amorphous InGaZnO₄ quenched at 3 K/ps, O atom (bonded to 1 In and 2 Ga; 2.68 Å from the defect) at an O vacancy holding one H (charge +1; as H on metal; the missing O was bonded to 1 In, 1 Ga and 2 Zn; nearest metals Zn at 1.7 Å, Zn at 1.8 Å, Ga at 2.1 Å, In at 3.0 Å and Zn at 3.2 Å); LAK on r²SCAN geometries (remark: such values missed their lab check; a learned potential made the glass; includes a lasting rearrangement of the glass); ¹⁷O quadrupole coupling C_Q (eQV_zz/h): 3.65 MHz